Computed values

r2SCAN run on F5KTi (No. 71) (remark: without LO-TO splitting) finished: highest optical phonon frequency at Γ = 649 cm-1
r2SCAN run on Al2Ga2N3P (No. 35), under biaxial strain of +1% in the (001) plane finished: lattice parameter a = 6.678 Å, lattice constant b = 6.771 Å, lattice parameter c = 4.633 Å, D_calc = 4.224 g/cm³, mean distance to the closest neighbouring atom = 2.000 Å, shortest P–neighbor distance in the first coordination shell = 2.200 Å
PBEsol run on Nb3Ni (Pm-3n) finished: cell volume per atom = 15.9 Å³ per atom
PBEsol run on La3SiZn2 (No. 65), lattice fixed to that of La3Zn2Ga finished: intrinsic resistivity at 300 K = 111.8 μΩ·cm
PET-OMat-S (machine-learned potential) run on B2C2Cd (No. 58) finished: heat of formation = 0.25 eV per atom
r2SCAN run on Al6As4GaSb3 (No. 160) finished: heat of formation = -0.41 eV per atom
PET-OMat-S (machine-learned potential) run on AsLi2Mg2Sb (No. 99) finished: cell volume per atom = 22.5 Å³ per atom
r2SCAN run on Ru2VZn (No. 123) finished: electronic density of states near the Fermi level (within about 0.2 eV) = 0.643 states/eV per atom, avg. Fermi velocity vF = 3.699 10⁵ m/s, direction-averaged Drude plasma frequency = 4.833 eV, Drude plasma frequency for light polarized in the basal plane = 5.449 eV, Drude plasma frequency for light polarized along c = 3.271 eV, ρ0λ averaged over transport directions = 9.803 10⁻¹⁶ Ω m²